| Compound | Space group | System | Theory | Remark | Activation barrier for 3D migration neglecting zero-point vibrational energy [eV] | 3D diffusion barrier with r2SCAN zero-point correction [eV] |
|---|---|---|---|---|---|---|
| Al₃Sc (scandium trialuminide) | Pm3̄m | diffusion of interstitial argon, stable configuration: substitutional Ar on the Al sublattice plus the ejected Al atom | PBEsol on rescaled r2SCAN geometries | not checked against measurements; the small cell strains the interstitial, raising its energy | 1.46 | 1.47 |
| CuAl₂ (copper dialuminide) | I4/mcm | diffusion of interstitial iodine, I kicks out Al and takes its lattice site en route | r2SCAN+rVV10 on rescaled r2SCAN geometries | not checked against measurements; the small cell strains the interstitial, raising its energy; the small cell strains the saddle, raising its energy; the whole cell distorts at a saddle, so it may depend much on the cell's size | 1.55 | 1.53 |
| W (tungsten) | Im3̄m | diffusion of interstitial hydrogen | r2SCAN+rVV10 on rescaled r2SCAN geometries | the same calculation in r2SCAN missed its lab check on activation energies | 0.22 | 0.18 |
| IrAl | Pm3̄m | diffusion of interstitial chlorine | RPBE on rescaled r2SCAN geometries | not checked against measurements; the real crystal is probably full of vacancies, unlike this ideal one; the small cell strains the interstitial, raising its energy; the small cell strains the saddle, raising its energy | 0.53 | 0.52 |